Computed values

RPBE run on in-plane migration of the substitutional S plus Rh-site vacancy pair along the Σ3 (111)[1-10] symmetric tilt boundary of RhAl with the CsCl structure (remark: not checked against measurements) finished: segregation energy from the same defect in bulk RhAl (negative if bound) = -1.47 eV